Computed values

Within HISS, trigonal RuCo4Ni5 intermetallic (P3m1) is found to have an electronic density of states near the Fermi level (within about 0.2 eV) of 0.287 states/eV per atom, a DOS spin polarization near E_F of -25.58 % and a maximum atom-resolved spin moment of 2.098 μ_B.

rhombohedral Zn3Al4Ga intermetallic (R-3m) (+2.4% [1-100]/[11-20] shear strain) was studied in optB88-vdW, where its electronic density of states near the Fermi level (within about 0.2 eV) equals 0.338 states/eV per atom, its energy difference ΔE with respect to the unstrained lattice equals 0.833 meV per atom and its σ_shear equals 0.551 GPa.

Within PBEsol, trigonal molybdenum cobalt gallium carbide (MoCoGaC) (P-3m1) is found to have an electronic density of states near the Fermi level (within about 0.2 eV) of 0.413 states/eV per atom.

tetragonal LaZn3Al intermetallic (I4mm) (P = 8 GPa) was studied in OFR2, where its electronic density of states near the Fermi level (within about 0.2 eV) equals 0.412 states/eV per atom.

orthorhombic IrPt2Cu3 intermetallic (Pmmm) (keeping the CoPt2Cu3 lattice) was studied in OFR2, where its electronic density of states near the Fermi level (within about 0.2 eV) equals 0.700 states/eV per atom.

rhombohedral SrGe2P2 (R-3m) was studied in r2SCAN, where its electronic density of states near the Fermi level (within about 0.2 eV) equals 0.045 states/eV per atom.

Within r2SCAN, Fe3Co2 (P-3m1) (-3% biaxial strain in the (0001) plane) is found to have an electronic density of states near the Fermi level (within about 0.2 eV) of 0.303 states/eV per atom, a DOS spin polarization near E_F of -45.03 % and a maximum atom-resolved spin moment of 2.978 μ_B.

Pt4Cu3Ag2 (Imm2) was studied in PBEsol, where its electronic density of states near the Fermi level (within about 0.2 eV) equals 0.749 states/eV per atom.